Task: estimate the rev-vdW-DF2 result for Si3H8* → SiH3SiH2* + SiH3* on Si-terminated C54-TiSi2(111) (remark: not checked against measurements).
Answer: reaction energy with each species adsorbed separately -0.29 eV

Q: What does optB88-vdW//rev-vdW-DF2 give for the elementary step CH3C(CH2)CH2* + * → CH3C(CH)CH2* + H* on Mo(110) (remark: not checked against measurements)?
A: The reaction energy with each species adsorbed separately is -0.37 eV.

Task: estimate the HSE06-D3(BJ)//r2SCAN+rVV10 result for the reaction O-[C4H12NSi]* + RuCp2 → O-Ru(C5H5)* + [C4H12NSi]C5H5 (RuCp2 = bis(cyclopentadienyl)ruthenium) at a full inhibitor layer of bis(dimethylamino)dimethylsilane (bound by SiMe2(NMe2)2 + H* → SiC4H12N* + C2H7N; 2.1 per nm²) on a-SiO2 with an OH site density of 4.1 sites/nm² (1.45 nm² cell) (remark: not checked against measurements; one patch of a glass that a learned potential made; the slab has a lower form).
Answer: ΔE, separated reactants → adsorbed products 3.33 eV and net reaction energy with reactants and products at infinite separation 3.72 eV

Q: What does RPBE//rev-vdW-DF2 give for Al(CH2CHCH2)(CH3)* → Al(CH2CHCH2)* + CH3* on Al/Ir-terminated IrAl(110) (remark: this method puts whole depositions too far uphill)?
A: The reaction energy with each species adsorbed separately is 0.56 eV.

Task: estimate the rev-vdW-DF2 result for the elementary step CH3C(C)CHC(CH2)CH3* + * → CH3C(C)CHC(CH)CH3* + H* on Ru(0001) (remark: not checked against measurements).
Answer: reaction energy with each species adsorbed separately -0.51 eV

Task: estimate the r2SCAN+rVV10//rev-vdW-DF2 result for the reaction Sc(acac)* → Sc* + acac* on Al/Sc-terminated Al3Sc(111) (acac: acetylacetonate) (remark: this method puts whole depositions too far uphill).
Answer: reaction energy with each species adsorbed separately 1.44 eV

Task: estimate the r2SCAN+rVV10 result for the reaction [C4H9S]* + Ru(EtCp)2 → EtCp* + [C4H9S]Ru(EtCp) (Ru(EtCp)2 = bis(ethylcyclopentadienyl)ruthenium) at a full inhibitor layer of butanethiol (bound by BuSH + OH* → C4H9S* + H2O; 3.3 per nm²), less one molecule per cell, on a-HfO2 with an OH site density of 6.7 sites/nm² (1.19 nm² cell) (remark: not checked against measurements; one patch of a glass that a learned potential made; the separated products may be too high).
Answer: net reaction energy with reactants and products at infinite separation 2.87 eV

Q: What does r2SCAN+rVV10 give for the reaction Si-O + HCl → Si-Cl + H-O of one molecule with one Si-O bond in a-SiO2 with OH:Si = 1:6 (Si36O75H6 cell) (at one 1.64 Å bond picked for a low transition state, with the attacked Si bonded to 4 O, and the leaving O to 2 Si at an angle of 125° to the bond) (remark: this method missed its lab check on reaction energies; the glass is a bond-switching model)?
A: The reaction energy relative to the gas-phase molecule and the pristine glass (negative = exothermic) is 0.16 eV.

Q: What does RPBE//rev-vdW-DF2 give for the elementary step Al(CH3)3Cl* + * → Al(CH3)3* + Cl* on W(110) (remark: this method puts whole depositions too far uphill; a bond is so stretched that an adsorbate may be little more than its pieces)?
A: The reaction energy with each species adsorbed separately is 0.09 eV.

Q: What does RPBE//rev-vdW-DF2 give for the reaction RhCp(CO)* → Rh(Cp)* + CO* on Rh(211) (remark: this method puts whole depositions too far uphill)?
A: The reaction energy with each species adsorbed separately is -0.25 eV.

Task: estimate the r2SCAN+rVV10//rev-vdW-DF2 result for CO* → C* + O* on Ir(211) (remark: not checked against measurements).
Answer: reaction energy with each species adsorbed separately 0.70 eV

Q: What does rev-vdW-DF2 on r2SCAN+rVV10 geometries give for the reaction Si-O + H2O → Si-OH + H-O of one molecule with one Si-O bond in amorphous phase of Si4O5N2 (lowest found in a search over such bonds) (remark: the same calculation in r2SCAN+rVV10 missed its lab check on reaction energies; a learned potential made the glass)?
A: The reaction energy relative to the gas-phase molecule and the pristine glass (negative = exothermic) is -0.96 eV.

Task: estimate the r2SCAN+rVV10//rev-vdW-DF2 result for dissociation of adsorbed SiClF3 into SiClF2* and F* on Si-terminated Mo3Si(110) (remark: not checked against measurements).
Answer: reaction energy with each species adsorbed separately -0.56 eV

Task: estimate the optB88-vdW//rev-vdW-DF2 result for the reaction Ti(N(CH3)2)2Cl2* + AlH2* → Ti(N(CH3)2)2Cl* + AlH2Cl* on Al-terminated Al3Ti(110) (remark: this method puts whole depositions too far uphill).
Answer: reaction energy with each species adsorbed separately -0.15 eV

Task: estimate the PBE0-D3(BJ) on r2SCAN+rVV10 geometries result for the reaction Zr-O + NH3 → Zr-NH2 + H-O of one molecule with one Zr-O bond in amorphous ZrO2 (at one 2.02 Å bond picked for a low transition state, with the attacked Zr bonded to 6 O, and the leaving O to 3 Zr at angles of 130° and 132° to the bond) (remark: the same calculation in r2SCAN+rVV10 missed its lab check on reaction energies; a learned potential made the glass; other bonds change too; the search is unsure in glasses with a metal; the attacked bond doesn't fully break).
Answer: reaction energy relative to the gas-phase molecule and the pristine glass (negative = exothermic) 0.33 eV

Q: What does r2SCAN+rVV10 give for the reaction SiH(NMe2)3 → Si(NMe2)3* + H* (SiH(NMe2)3 = tris(dimethylamino)silane) on bare (111) face of copper (0.88 nm² cell) (remark: not checked against measurements)?
A: The energy of the adsorbed products relative to the separated reactants, with surface annealing is -1.59 eV.

Q: What does HSE06-D3(BJ)//r2SCAN+rVV10 give for the reaction Si-H* + SiCl4 → Si-SiCl3* + HCl on Si(110) at 1 ML H coverage (one H on every top-layer Si) (1.25 nm² cell) (remark: not checked against measurements)?
A: The ΔE, separated reactants → adsorbed products is 0.24 eV, the net reaction energy with reactants and products at infinite separation is 0.47 eV and the desorption energy of the gaseous by-product is 0.23 eV.

Q: What does optB88-vdW//rev-vdW-DF2 give for the reaction SiCl2OCH(CH2N(CH3)2)(CH3)* → SiClOCH(CH2N(CH3)2)(CH3)* + Cl* on Ni-terminated δ-Ni2Si(100) (axes b < a < c) (remark: not checked against measurements)?
A: The reaction energy with each species adsorbed separately is -0.15 eV.

Task: estimate the HSE06-D3(BJ)//r2SCAN+rVV10 result for the reaction [C4H9S]* + MoCl5 → Cl* + [C4H9S]MoCl4 at a full inhibitor layer of butanethiol (bound by BuSH + OH* → C4H9S* + H2O; 4.1 per nm²), less one molecule per cell, on amorphous MoO3 with an OH density of 4.1 nm⁻², as a model of native Mo oxide (1.46 nm² cell) (remark: not checked against measurements; one patch of a glass that a learned potential made; other bonds change too).
Answer: net reaction energy with reactants and products at infinite separation 0.60 eV

Task: estimate the RPBE//rev-vdW-DF2 result for the surface reaction AlH(CH3)2* + TaF5* ⟶ AlH(CH3)2F* + TaF4* on the Al-terminated Al3Ta(110) slab (remark: this method puts whole depositions too far uphill).
Answer: reaction energy with each species adsorbed separately -0.66 eV

Task: estimate the RPBE//rev-vdW-DF2 result for the Rh(CH3)Cl2* + H* → RhCl2* + CH4* step on the (110) surface of RhAl with mixed Al/Rh termination (remark: this method puts whole depositions too far uphill).
Answer: reaction energy with each species adsorbed separately -0.73 eV

Q: What does r2SCAN+rVV10 give for the reaction SiHCl3(g) → SiHCl2* + Cl* (dissociative adsorption) at two neighbouring atoms of a step's edge (bare C and bare C) on H-precovered 4H-SiC(0001) surface with bilayer steps, bare only where the reaction needs open sites (2.62 nm² cell) (remark: not checked against measurements)?
A: The energy of reaction, from isolated reactants to product is -1.36 eV.

Task: estimate the HSE06-D3(BJ)//r2SCAN+rVV10 result for the reaction CH3* + H* → CH4(g) (recombinative desorption) at two neighbouring rebonded atoms at a step's foot (Ge-CH3 and Ge-H) on otherwise chlorine-terminated Si(001) 2x1 surface with rebonded SB-type steps (4.73 nm² cell) (remark: not checked against measurements; a state with two lone dangling bonds may have a lower, spin-polarized form).
Answer: reaction energy with products at infinite separation 1.47 eV, ΔE_rxn (adsorbed products, before desorption) 1.24 eV and desorption energy of the gaseous product 0.23 eV